First-principles data

| Crystal | Space group | Case | Theory | Remark | Valence band maximum below the vacuum level [eV] |
|---|---|---|---|---|---|
| copper(II) nitrate | Fdd2 | (010) face | r2SCAN+U+rVV10 | - | 7.77 |
| rhombohedral erbium oxyfluoride | - | (0001) face | r2SCAN | 4f levels left out | 6.84 |
| lithium orthotantalate | I-43m | (100) face | r2SCAN | - | 6.16 |
| ThAl4C4 | I4/m | (130) face | r2SCAN+rVV10 | - | 4.28 |